According to LDA, orthorhombic Pca2_1 ZrO2:Sc (6.25% of cation sites) with compensating vacancies on 1.56% and additional uncompensated vacancies on 3.12% of the O sites (stress-free, one quasi-random Zr30Sc2O61 cell, uniform polarization reversal with oxygen crossing the cation planes, through Pbcm) (remark: the same calculation in r2SCAN+rVV10 missed its lab check; real films switch at far lower fields) has an intrinsic coercive field for forward switching, from the steepest slope of the energy path of 13.1 MV/cm and an intrinsic switching field from the maximum slope of the energy path, backward of 12.7 MV/cm.

At the r²SCAN+rVV10 level, polar Pca2₁ HfO2 containing Y on 6.25% of cation sites together with compensating O-site vacancies on 1.56% of O sites ((111) film at -3% biaxial strain, one quasi-random Hf30Y2O63 cell, uniform polarization reversal with the polar and spacer layers swapping roles) (remark: this method missed its lab check; real films switch at far lower fields) shows an intrinsic coercive field for forward switching, from the steepest slope of the energy path of 8.8 MV/cm and an intrinsic switching field from the maximum slope of the energy path, backward of 8.9 MV/cm.

At the LDA level, polar orthorhombic (Pca21) Hf0.5Zr0.5O2 with Mg on 6.25% of the cation sites and compensating vacancies on 3.12% of the O sites ((001) film at 0% biaxial strain, one quasi-random Hf15Zr15Mg2O62 cell, uniform polarization reversal with oxygen crossing the cation planes, through Pbcm) (remark: the same calculation in r2SCAN+rVV10 missed its lab check; real films switch at far lower fields) shows an intrinsic coercive field for forward switching, from the steepest slope of the energy path of 22.7 MV/cm and an intrinsic switching field from the maximum slope of the energy path, backward of 14.6 MV/cm.